Computed values

Calculations on BaPbSn2O6 [R32] with PBEsol yield a formation energy of -1.91 eV/atom.
With r²SCAN, we obtain for Bi2Sb4O8BrCl [I4/mmm] (at the lattice parameters of In2Sb4O8BrCl) a theoretical smallest direct gap of 2.048 eV.
With LDA (VWN), we obtain for the Ni-Au compound Ni3Au [P63/mmc] (at the lattice parameters of Ni3In) a magnetic moment of 0.39 μB/atom. Experiment gives unstrained Ni0.75Au0.25 (alloy, Fm-3m) a saturation moment per atom of 0.32 μB (quenched solid solution, from saturation magnetisation extrapolated to 0 K).
Calculations on the Ta-Ag compound TaAg [Cmme] with PBEsol yield a bulk modulus of 159 GPa.